DFT results

PET-OMat-S (machine-learned potential) gives TaRhCoCu (space group F-43m) a heat of formation of -0.25 eV/atom.
HSE06 predicts that Ba₂SrY (space group Cmmm) (remark: doubtful: it includes the strain energy of another functional's geometry) has a heat of formation of 0.19 eV/atom.
PET-OMat-S+D3(BJ) (machine-learned potential) predicts that CuTl₃P₂Te₂ (space group P4̄m2) has a heat of formation of 0.11 eV/atom.
LDA gives HfWGa₄ (space group F4̄3m) a heat of formation of 0.01 eV/atom.